DFT results

Pu$_2$Pt$_2$Sn (P4/mbm) by r2SCAN meta-GGA -> density of states N(E) averaged over approximately E$_F$ ± 0.2 eV 0.940 states/eV per atom, spin polarization P close to the Fermi level 60.06 %, largest atomic spin magnetic moment 4.763 μ_B
Fe$_3$Pt$_2$Ni (P3m1) by r2SCAN meta-GGA -> density of states N(E) averaged over approximately E$_F$ ± 0.2 eV 0.830 states/eV per atom, spin polarization P close to the Fermi level -62.32 %, largest atomic spin magnetic moment 3.161 μ_B
SbGaSeTe$_2$ (R3m), under 2 GPa by r2SCAN+rVV10 -> density of states N(E) averaged over approximately E$_F$ ± 0.2 eV 0.135 states/eV per atom
Ta$_2$CoNiSi$_2$ (R$\bar{3}$m) by r2SCAN meta-GGA -> density of states N(E) averaged over approximately E$_F$ ± 0.2 eV 0.756 states/eV per atom
SrTiH$_4$ (R$\bar{3}$m), under 4 GPa by WC -> density of states N(E) averaged over approximately E$_F$ ± 0.2 eV 0.339 states/eV per atom
InS (Fm$\bar{3}$m), under 1.5 GPa by DFT-LDA -> density of states N(E) averaged over approximately E$_F$ ± 0.2 eV 0.463 states/eV per atom, Fermi-surface average of v$_F$ 8.305 10⁵ m/s
CuSnSb$_2$ (I$\bar{4}$2d), -0.75% equibiaxial strain in (001) by DFT (PBEsol) -> density of states N(E) averaged over approximately E$_F$ ± 0.2 eV 0.508 states/eV per atom, E$_{strain}$ 0.334 meV atom⁻¹, average in-plane normal stress (+ tensile, − compressive) -0.244 GPa
ordered TiSbTe$_{0.5}$Se$_{0.5}$ (Imm2) by r2SCAN meta-GGA -> density of states N(E) averaged over approximately E$_F$ ± 0.2 eV 0.200 states/eV per atom
Hg$_2$SnS$_2$Te (P3m1) by WC -> density of states N(E) averaged over approximately E$_F$ ± 0.2 eV 0.267 states/eV per atom
famatinite Cu3SbS4 (I-42m), +1.6% uniaxial strain along [110] by r2SCAN-L -> density of states N(E) averaged over approximately E$_F$ ± 0.2 eV 0.199 states/eV per atom
FeRhCu2 (P4/mmm) by TPSS -> density of states N(E) averaged over approximately E$_F$ ± 0.2 eV 0.742 states/eV per atom, Fermi-surface average of v$_F$ 3.249 10⁵ m/s, spin polarization P close to the Fermi level -40.13 %, largest atomic spin magnetic moment 3.002 μ_B
B2 CoGa (Pm-3m), at 20 GPa by HSE06 hybrid DFT -> density of states N(E) averaged over approximately E$_F$ ± 0.2 eV 0.245 states/eV per atom, Fermi-surface average of v$_F$ 4.167 10⁵ m/s
PtCu$_3$Al$_4$ (Im$\bar{3}$m) by WC -> density of states N(E) averaged over approximately E$_F$ ± 0.2 eV 0.211 states/eV per atom
Ni$_2$AuSn$_4$ (R$\bar{3}$m), under 8 GPa by DFT (PBEsol) -> density of states N(E) averaged over approximately E$_F$ ± 0.2 eV 0.323 states/eV per atom
Au$_2$Pb$_3$ (P6$_3$/mmc), +0.5% equibiaxial strain in (0001) by DFT-LDA -> density of states N(E) averaged over approximately E$_F$ ± 0.2 eV 0.501 states/eV per atom
Cs2UI6 (P-3m1) by DFT (PBEsol) (remark: doubtful) -> density of states N(E) averaged over approximately E$_F$ ± 0.2 eV 1.235 states/eV per atom, spin polarization P close to the Fermi level 100 %
Hf$_3$Ni$_4$Zn$_2$ (C2/m) by AM05 -> density of states N(E) averaged over approximately E$_F$ ± 0.2 eV 0.679 states/eV per atom
AgAuBi8 (C222), on the lattice of AgAuSn8 by DFT (PBEsol) (remark: doubtful) -> density of states N(E) averaged over approximately E$_F$ ± 0.2 eV 0.452 states/eV per atom
ordered HgSe$_{0.8}$Te$_{0.2}$ (Immm) by TASK (remark: doubtful) -> density of states N(E) averaged over approximately E$_F$ ± 0.2 eV 0.427 states/eV per atom
NiIrCu6 (P4/mmm) by vdW-DF-cx -> density of states N(E) averaged over approximately E$_F$ ± 0.2 eV 0.730 states/eV per atom
TaNi$_7$ (P$\bar{6}$m2) by AM05 -> density of states N(E) averaged over approximately E$_F$ ± 0.2 eV 1.409 states/eV per atom
Cd$_5$Cu (P4/mmm) by DFT (PBEsol) -> density of states N(E) averaged over approximately E$_F$ ± 0.2 eV 0.359 states/eV per atom
ordered Ta$_{0.5}$Nb$_{0.5}$Se$_4$ (P422) by TPSS -> density of states N(E) averaged over approximately E$_F$ ± 0.2 eV 0.254 states/eV per atom
PbTe (Pm-3m), at 1.5 GPa by r2SCAN meta-GGA -> density of states N(E) averaged over approximately E$_F$ ± 0.2 eV 0.558 states/eV per atom, Fermi-surface average of v$_F$ 6.011 10⁵ m/s